{"formula": "LuFe4Al8", "sg": "I4/mmm", "xc": "r2SCAN", "electronic DOS at the Fermi energy [per eV per atom]": 0.45}
{"formula": "PdIrSc2", "sg": "P4/mmm", "xc": "r2SCAN", "average volume per atom [A^3/atom]": 17}
{"formula": "K7Fe5S10", "sg": "C2/c", "xc": "r2SCAN+rVV10", "average Bader charge of K [e]": 0.82, "average Bader charge of Fe [e]": 1.09, "average Bader charge of S [e]": -1.12}
{"formula": "SnSe2O6", "sg": "P2_1/c", "xc": "r2SCAN", "pressure coefficient of the band gap dE_g/dP [meV/GPa]": 105, "calculated change in band gap per unit volumetric strain [eV]": -3.75, "calculated hydrostatic deformation potential of the lowest direct gap (dE/d ln V) [eV]": -3.16, "hydrostatic bulk modulus [GPa]": 35.8}